Calculated properties

Al3Zr (Pm-3m), randomly placed Zr vacancies, 5.8 per 100 lattice sites, or 23% of the Zr sites / DFT (PBEsol) / d_min(Zr–Zr): 3.96 Å / minimum Zr–Al nearest-neighbor distance: 2.80 Å / d_min(Al–Al): 2.69 Å